First-principles data

Q: What does PBEsol on HSE06 geometries give for an O vacancy (charge +2; 3.2 Å into the amorphous HfO2 from the interface; nearest its centre are Hf at 2.3 Å, Hf at 2.4 Å and O at 2.5 Å) in a stack of Si(001)–HfO₂ interface (remark: atoms' shifts narrowly missed their lab check; one small model of the interface)?
A: The initial-state Hf 4f BE with the defect minus that without it, for one atom 2.3 Å from the defect center is 0.81 eV, the initial-state Hf 4f BE with the defect minus that without it, for one atom 2.4 Å from the defect center is 0.50 eV, the defect-induced O 1s XPS binding energy shift in the initial-state approximation for the one atom of the lower-valued of 2 types located 2.5 Å from the center of the defect is 0.78 eV, the defect-induced O 1s core-level binding energy shift (initial-state approximation, single atom at 2.5 Å from the defect centre, higher-valued of 2 groups there) is 0.93 eV, the initial-state Hf 4f BE with the defect minus that without it, for one atom 2.5 Å from the defect center is 0.46 eV and the initial-state contribution to the defect-induced O 1s binding-energy shift ΔE_B of an individual atom 2.8 Å from the defect center (algebraically 3rd highest of 3 distinct shifts at that distance) is 0.30 eV.

Task: estimate the r2SCAN-D4/SMD//B3LYP-D4 result for Si-O bond breaking by H2O in the water-solvated SiF₃-OSi(OH)₃ cluster model of SiO₂ (no extra explicit H2O, [etchant] = 1 M, associative mechanism) (remark: this method missed its lab check).
Answer: G(product complex) − G(separated reactants) at 25 °C 16.9 kJ/mol

Task: estimate the rev-vdW-DF2//r2SCAN+rVV10 result for the reaction O-H* + O-Nb(NtBu)(NEt2)2* → (O)2Nb(NtBu)(NEt2)* + HNEt2 (later ligand exchange; following O-H* + Nb(NtBu)(NEt2)3 → O-Nb(NtBu)(NEt2)2* + HNEt2; the grafted Nb is bonded to one O of the surface) on amorphous SiO2 with 4.1 OH per nm² (1.45 nm² cell) (remark: not checked against measurements; may be largely strain; one patch of a glass that a learned potential made).
Answer: E(separated products) − E(initial state) 0.20 eV, energy change to the adsorbed products, before desorption -0.35 eV and energy required to desorb the gaseous product 0.56 eV

Q: What does DD-r2SCAN give for Al on Zr's site next to Ge on Zr's site in monoclinic ZrO2 [P21/c] (in its lowest form at each charge) (remark: not checked against measurements)?
A: The minimum eigenvalue of the elastic dipole tensor P(q = -1), electron chemical potential at the VBM (positive for a defect that expands the host) is -21.9 eV, the elastic dipole P_mid (intermediate eigenvalue, positive for outward expansion of the crystal), charge -1, E_F = VBM is -8.8 eV and the largest elastic dipole eigenvalue at charge -1, Fermi energy at the valence-band maximum (positive if the lattice expands) is 1.0 eV.

Q: What does LC-ωPBE-D3(BJ)/SMD//B3LYP-D4 give for the aqueous cleavage of the In-O bond of [In(OH)3-OSi(OH)3]⁻ (a cluster model of a silicate of In) by H2O2 (keeping its O-O bond) (with 3 extra explicit water molecules and 1 M etchant, route where the new group first attaches to the metal) (remark: this method missed its lab check; includes the metal's uptake of water; the metal may hold too few waters; forms with a further bridge, which can be much lower, were left out)?
A: The Gibbs free energy of association of the separated reactants into the reactant complex at 25 °C is -3.9 kJ/mol, the activation free energy from the separated reactants to the first transition state (In–O bond formation) at 25 °C is 2.7 kJ/mol, the G(first intermediate) − G(separated reactants) at 25 °C (intermediate with the bond intact and a new non-water group on the metal) is 2.5 kJ/mol, the G(TS2, 2 H transfers) − G(separated reactants) at 25 °C is 20.7 kJ/mol and the free energy of intermediate 2, with the bond unbroken and a new non-aqua ligand on the metal centre, relative to the isolated reactants at 25 °C is 23.1 kJ/mol.

Task: estimate the transition-state theory with Eckart tunneling on ωB97M-V//ωB97X-D3(BJ) result for the gas-phase reaction Mo(cyclo[CH2CHCHCHCHCHCH])(CO)2 + Si(OH)2(OSiH3)2 → MoH(cyclo[CH2CHCHCHCHCHCH])(OSi(OH)(OSiH3)2)(CO)2 (second reactant: a molecular model of a geminal silanol; surface modeled: silica) (remark: not checked against measurements; overstated, as the saddle lies below the reactants).
Answer: log₁₀ reaction probability per collision (100 °C, high-pressure limit) -6.3 and log₁₀ reaction probability per collision (200 °C, high-pressure limit) -6.6

Task: estimate the ωB97X-D3(BJ) result for the transition state of the gas-phase ligand exchange ScBr3 + SiH2I2 → ScBr2I + SiH2BrI (singlet path).
Answer: d(Sc–Br) of the breaking bond 2.56 Å, Mayer bond index of the breaking Sc···Br bond 0.65, d(Si–I) of the breaking bond 2.77 Å, Mayer bond index of the breaking Si···I bond 0.62, r_Sc–I (forming bond) 2.73 Å and forming-bond Sc-I Mayer BO 0.72

Task: estimate the rev-vdW-DF2 result for a single Zr-for-Cu substitution in the uppermost atomic plane of Cu(110).
Answer: height h of Zr above the top atoms of the bare surface 0.35 Å, displacement Δr of Zr from its nominal lattice site 0.35 Å, shortest d(Zr–Cu) 2.63 Å, Bader charge of the zirconium atom 1.23 e and largest host-lattice atomic displacement u_max 0.07 Å

Task: estimate the PBEsol on rescaled r2SCAN geometries result for C at a vacancy trap on the Hf sublattice of hafnium nitride [Fm3̄m] (C coordinated to 1 N, host N displaced off-site, vacancy formation energy included, C referenced to diamond and removed Hf to elemental Hf) (remark: not checked against measurements).
Answer: heat of solution without zero-point correction 5.65 eV

Q: What does r2SCAN+rVV10 give for layered hexagonal (held flat) Al0.67Sc0.33N with C on 2.08% of the anion sites and O on 2.08% of the anion sites (zero stress, one Al₃₂Sc₁₆CN₄₆O special quasirandom structure (SQS)) (remark: not checked against measurements)?
A: The a-axis lattice constant is 3.425 Å and the c is 4.304 Å.

Q: What does r²SCAN give for C-site S at the Si core of the vacancy-type Frank partial dislocation in silicon carbide [P6₃mc] (4H polytype, b = 1/4[0001], line direction ⟨11-20⟩, fault plane (0001), lowest-energy core found, one defect every 12.3 Å along the line) (remark: not checked against measurements)?
A: The charge transition level ε(+2/0) at the dislocation core, relative to the bulk VBM is 1.32 eV, the ε(+2/+1) − E_VBM in the bulk is 2.11 eV and the ε(+1/0) − E_VBM in the bulk is 2.38 eV.

Q: What does optB88-vdW//rev-vdW-DF2 give for HCl* → Cl* + H*, IrAl(110), Al/Ir-terminated, 7.8 Cl·nm⁻² pre-adsorbed (surface cell area 1.02 nm²) (remark: the same calculation in rev-vdW-DF2 missed its lab check on clean surfaces' barriers; the barrier may be too high, as the path starts above the reactants' lowest state; the layer rearranges into a higher form than its reference, and a lower one may exist; the clean surface's value is doubtful)?
A: The transition-state energy relative to that on the clean surface, both referenced to the gas phase is 0.89 eV.

Q: What does TASK on r2SCAN geometries give for MgZnO2 (Pmc21) with Cl on 3.12% of the O sites (1.3×10²¹ cm⁻³) (ordered alloy, periodic array of neutral dopants, site beside 2 Mg and 2 Zn, at the undoped r2SCAN lattice, site symmetry m, no spin-orbit coupling) (remark: not checked against measurements; another form is close in energy, and other methods may prefer it)?
A: The Fermi energy measured from the bottom of the conduction band is 1.002 eV.

Q: What does r2SCAN+rVV10 give for a loss peak (mostly the O-H stretch of weakly hydrogen-bonded OH bonded to two Hf; the higher in wavenumber of 2 such) in the infrared difference spectrum (after less before, reacting groups only, field normal to the surface, 20 cm-1 line width) of the step O-HfCl3* + H2O → O-HfCl2(OH)* + HCl (earlier: HfCl4 binds at O-H and loses Cl as HCl) on amorphous HfO2 with 6.7 OH per nm² (1.2 nm² cell) (remark: not checked against measurements; one small patch, and a learned potential made the glass; the product may have lower forms)?
A: The decrease in IR intensity per cell (single-line equivalent, matched by peak height) is 1.8 km/mol.

Q: What does harmonic transition-state theory on r2SCAN+rVV10//rev-vdW-DF2 give for the reaction CH3* → CH2* + H* on Si-terminated CoSi2(111) precovered with 5.4 CH3 per nm² (surface cell area 1.12 nm²) (remark: the same calculation in rev-vdW-DF2 missed its lab check on clean surfaces' barriers; the surface itself rearranges; the layer rearranges into a lower form than its reference; counts from the reactant's rearranged layer)?
A: The log10(k_f/s⁻¹) at 200 °C is 1.7, the log10(k_f/s⁻¹) at 300 °C is 3.7 and the log10(k_f/s⁻¹) at 400 °C is 5.0.

Task: estimate the RPBE//rev-vdW-DF2 result for Co(acac)2 adsorbed on Co/Si-terminated CoSi(100) precovered with 6.4 Cl per nm² (1.56 nm² cell, acac: acetylacetonate) (remark: the same calculation in rev-vdW-DF2 missed its lab check on clean surfaces).
Answer: ΔE_ads (negative for stable adsorption) 0.14 eV

Q: What does r2SCAN+rVV10//rev-vdW-DF2 give for CH₃NC(CH₂)N(ads) → CH₃NC(CH)N(ads) + H(ads) on Al/Cu-terminated θ-CuAl₂(101) (remark: the same calculation in rev-vdW-DF2 missed its lab check)?
A: The reaction barrier measured from the adsorbed reactant is 0.98 eV.

Q: What does PBEsol ΔSCF on r2SCAN+rVV10 geometries give for a Br atom (bonded to In of the surface) of reacted HBr (split into Br (on In) and H (on As)) on clean (110)-oriented In₀.₅Ga₀.₅As surface (adsorption density 0.69 nm⁻²) (remark: its lab check passed, but had no case like this; the alloy is an ordered stand-in; other products may be lower)?
A: The Br 3d5/2 core ionization energy (relative to the vacuum level of the surface with no adsorbate, calibrated using one experimental peak) is 72.90 eV.

Task: estimate the PBEsol ΔSCF on r2SCAN+rVV10 geometries result for a Si atom (bonded to 3 C and Cl) of intact adsorbed SiMe3Cl on clean Pt(111) (adsorption density 0.94 nm⁻²) (remark: not checked against measurements; at best metastable, as a reacted form is lower).
Answer: Si 2p3/2 core-level shift relative to Si bonded to 3 C and Cl in gas-phase SiMe3Cl (adsorbate-free surface's work function added) -0.49 eV

Task: estimate the DD-PBE0 on HSE06 geometries result for Cl incorporated on the O sublattice adjacent to Ga incorporated on the Al sublattice in corundum (alumina) (charge 0, spin 1/2, about C1 symmetry, nucleus: O with 3 Al at 1.83 to 1.93 Å and 1 Ga at 1.98 Å, 1.98 Å from the atom with the most spin) (remark: this charge is never the stable one).
Answer: isotropic hyperfine parameter a for ¹⁷O -134 MHz, anisotropic ¹⁷O hyperfine coupling constant b (A∥ = a + 2b) -16.7 MHz and spin-up minus spin-down electron count in the atom's Voronoi cell 0.103 electrons

Q: What does LDA give for Li and Y co-doped wurtzite ZnO (8.33% and 8.33% of cation sites, respectively) (zero stress, one Zn₄₀Li₄Y₄O₄₈ special quasirandom structure (SQS)) (remark: not checked against measurements)?
A: The a-axis lattice constant is 3.239 Å and the c is 5.105 Å.

Task: estimate the ωB97M-V/SMD//B3LYP-D4 result for the reaction of the OH⁻ anion with WO₂(OH)–OWO₂OH (model compound for WO₃) that cleaves the W–O linkage in water (hydrolysis in 1 M etchant with 6 extra explicit solvent waters) (remark: this method missed its lab check; the metal has fewer neighbors than in many solids, so may react far more easily than its film; the metal may hold too few waters; ωB97M-V's barriers on metals are below measured ones; forms with a further bridge, which can be much lower, were left out).
Answer: activation free energy at 25 °C (largest rise from the reactants or any earlier minimum) 36.6 kJ/mol and log10 of the pseudo-first-order Eyring rate constant per bond in s⁻¹ at 25 °C and 1 mol/L etchant 6.4

Task: estimate the rev-vdW-DF2 result for CH₃OH(ads) → CH₃O(ads) + H(ads) on Me-amd-precovered (2.4 nm⁻²) Ru(101̄5) (1.69 nm² cell, Me-amd: N,N'-dimethylacetamidinate) (remark: this method missed its lab check on clean surfaces' barriers; the clean surface's cell may differ in width).
Answer: transition-state energy relative to that on the clean surface, both referenced to the gas phase 0.53 eV

Q: What does PBEsol give for Se incorporated on the S sublattice adjacent to an interstitial H atom in 2H-molybdenum disulfide (2H polytype, at the measured lattice, charge -1, Cs symmetry, local vibrational mode: the highest of 3, mainly a stretch of S-H) (remark: rough, as the stretch pulls hard on its neighbours)?
A: The wave number within the harmonic approximation is 1412 cm^-1.